Calculated properties

Ca-La-Zn-Cu compound CaLaZnCu in P3m1, trigonal; PET-OMat-S (machine-learned potential); shear modulus (Hill average) 18.54 GPa; Young's modulus (Hill average) 48.68 GPa; elastic constant C11 68.81 GPa; elastic constant C12 31.27 GPa; elastic constant C13 25.73 GPa; elastic constant C33 88.39 GPa
Ag3In3TeSe5 in Cm, monoclinic; PET-OMAD-S (machine-learned potential); shear modulus (Hill average) 24.74 GPa; Young's modulus (Hill average) 65.53 GPa; highest zone-centre vibration of the computed cell 160.8 cm⁻¹; energy of mixing from AgInSe2 and AgInTe2 in the R-3m structure 6.897 meV/atom; Poisson's ratio (Hill average) 0.324; longitudinal speed of sound in a polycrystal 3.600 km/s